First-principles data

- Eu2SiN3 (Cmce), (010) surface, ending in Eu over N: r²SCAN WF 1.81 eV
- TiAl2MgO6 (#146), Li(Mg), growth conditions most conducive to defect formation: r2SCAN with HSE06 band edges (remark: further charges may be stable) charge-state 0 formation energy (EF at the VB maximum) 2.00 eV, charge-state -1 formation energy (EF at the VB maximum) 3.25 eV
- Tl2CO3 (dithallium carbonate) (#12), (100)-oriented surface, Tl-terminated, with Tl and CO3 beneath, from the bulk band edges: HSE E_vac − E_VBM 5.67 eV
- PdPb2Br6 (001) surface (#14), Br-terminated, with Br and Pb beneath, from the bulk band edges: HSE E_vac − E_VBM 6.75 eV
- SnHfSi2O7 (#5), V(Sn), growth conditions most conducive to defect formation: r2SCAN with HSE06 band edges (remark: further charges may be stable) energy of defect formation with the Fermi level at the gap centre -0.36 eV
- ScY3O6 (21-34) surface (#148), YO-terminated, with YO and O beneath: r²SCAN surface relaxation Δz of the outer Y atoms (relative to the slab center, outward positive) -0.23 angstrom, surface relaxation Δz of the outer O atoms (relative to the slab center, outward positive) -0.04 angstrom
- CrBa2N3 (#2), V(N)⁰, N-rich chemical potentials, position 2i, (x, y, z) = (0.4, 0.85, 0.89): r²SCAN unrelaxed E_form 3.18 eV, ΔM_tot 1 μB
- zinc-blende AlP (F-43m), Si on P's site: r2SCAN with HSE06 band edges unpaired electron number in the q = +1 state 0.00, unpaired electron number in the q = 0 state 1, unpaired electron number in the q = -1 state 0.00
- Y2V2O7 (P-1), (010) surface, ending in O over O and YV: r2SCAN+U E_surf 0.92 J m⁻²
- Rh3Ti (#221), V(Ti)⁰, under titanium-rich conditions: r²SCAN unrelaxed E_form 4.86 eV, ΔM_tot 0.0 μB
- 2H-MoS2 (P63/mmc), O on S's site next to P on S's site: HSE net spin moment at charge 0 1 μB, net spin moment at charge -1 0 μB
- Ge(SO3)2 (P21/c), interstitial Ge: HSE (remark: further charges may be stable) charge-state transition level (2+/0) referenced to the VBM 3.13 eV, charge-state transition level (2+/0) under the CBM 1.94 eV
- ScGdS3 (121) surface (#62), S-terminated, with 2 S, S and S beneath, from the bulk band edges: r²SCAN E_vac − E_VBM 6.32 eV
- AlHg2CuS4 (#82), V(Hg)⁰, Hg-rich growth conditions, 2c site at fractional coordinates (0, 0.5, 0.25): r²SCAN defect formation enthalpy ΔHf 1.14 eV
- RuUSb2 (100) surface (#129), RuUSb2-terminated, with RuUSb2 beneath: r²SCAN surface relaxation Δz of the outer U atoms (relative to the slab center, outward positive) -0.12 angstrom, surface relaxation Δz of the outer Ru atoms (relative to the slab center, outward positive) -0.29 angstrom
- Pd3K2S4 (001) surface (#70), K-terminated, with 2 S beneath: r²SCAN mean tensile surface stress (τ11 + τ22)/2 0.2 N/m
- Nb7TaLi8O24 (#146), W(Ta): DD-RSH-CAM zero-phonon line energy E_ZPL for capture of a hole by the defect with charge 0 4.66 eV, relaxation energy for hole capture in charge state 0 1.16 eV, mean phonon energy Eph for capture of a hole by the 0 charge state 90 meV, Huang–Rhys factor S (lower bound, hole capture, q = 0) 12.9, classical activation barrier to radiationless hole capture at a centre of charge 0 2.63 eV, luminescence band maximum for radiative capture of a hole by the defect with charge 0 3.50 eV
- GaPd4La2Si3 (112) surface (#115), PdSi-terminated, with La2Pd2GaSi beneath: r²SCAN surface relaxation Δz of the outer Pd atoms (relative to the slab center, outward positive) -0.33 angstrom, surface relaxation Δz of the outer Si atoms (relative to the slab center, outward positive) -0.29 angstrom
- VNbO5 (#15), configurationally random alloy: HSE calculated band-gap energy (incl. SOC) 3.09 eV, calculated minimum direct band gap 3.37 eV, calculated band gap bowing parameter 1.10 eV
- GeSbTe (Pnna): HSE calculated bandgap in the monolayer limit 1.89 eV
- Ba3Au4In4 (Immm), (100) surface, ending in Ba3Au4In4 over Ba3Au4In4: r²SCAN surface relaxation Δz of the outer Au atoms (relative to the slab center, outward positive) -0.19 angstrom, surface relaxation Δz of the outer In atoms (relative to the slab center, outward positive) 0.11 angstrom
- ilmenite-type VCuO3 (#148), Cl(O): r2SCAN with HSE06 band edges (remark: further charges may be stable) charge-state transition level (1+/0) referenced to the VBM 0.98 eV, charge-state transition level (1+/0) under the CBM 0.47 eV
- BaSi7P10 (P1), interstitial H: r2SCAN with HSE06 band edges (remark: further charges may be stable) charge-state transition level (1+/1-) referenced to the VBM 1.35 eV, charge-state transition level (1+/1-) under the CBM 0.03 eV
- C18H18Br2N2 (P21/c), S on N's site, in equilibrium with the phases into which the crystal would decompose: r2SCAN+rVV10 with HSE06 band edges (remark: Its formation energy is below zero at every Fermi level, so either the crystal takes up this defect in bulk, or a competing phase that would limit it isn't listed) energy of defect formation with the Fermi level at the gap centre -0.51 eV